DFT results

At the PBEsol level, ordered In0.75Ga0.25 (I4/mmm) shows a mean atomic volume of 23.6 Å³ per atom. At the MACE-MPA-0 (machine-learned potential) level, KRbAl2Si2 (P4mm) shows an elastic tensor component C44 of 12.29 GPa, a Poisson's ratio νH in the Hill approximation of 0.206, a polycrystalline longitudinal sound velocity of 3.730 km s⁻¹, a polycrystalline shear wave velocity of 2.270 km s⁻¹ and a Debye temperature from elastic constants of 250.2 K. At the r²SCAN+SOC level, C1 N3 Nb2 W2 (Pmm2) shows a mean atomic volume of 10.6 Å³ per atom. According to PBEsol, Ag1 Cu3 Ni1 (Imm2) (+3% biaxial strain in the (001) plane) has a mean atomic volume of 12.5 Å³ per atom. According to vdW-DF-cx, Cd1 S3 Zn2 (I-4m2) has a mean atomic volume of 21.7 Å³ per atom. According to PBEsol+D3(BJ)-ATM, K1 Na2 Rb1 Se2 (P4mm) (remark: without LO-TO splitting) has a maximum zone-center phonon frequency (no LO-TO splitting) of 215 cm⁻¹. According to r²SCAN+rVV10, 1T-NiTe2 (P-3m1) has a min. optical phonon freq. at Γ (imag. as negative) of 85.09 cm⁻¹. At the PET-OMAD-S (machine-learned potential) level, Cu1 Sn1 Y1 (P6_3mc) shows a mean atomic volume of 20.8 Å³ per atom. At the r²SCAN+D3(BJ) level, Mo1 S4 Ti1 (R3m) (remark: without LO-TO splitting) shows a maximum zone-center phonon frequency (no LO-TO splitting) of 455 cm⁻¹. At the mBEEF level, C2 Hf1 Nb2 (C2/m) shows a mean atomic volume of 13.6 Å³ per atom. According to r²SCAN-L, Ba1 Ga3 In1 (I-4m2) (+3% biaxial strain in the (001) plane) has a mean atomic volume of 25.4 Å³ per atom. According to rVV10, Sn2O3 (R-3) (+1.2% biaxial strain in the (0001) plane) has a mean atomic volume of 17.4 Å³ per atom.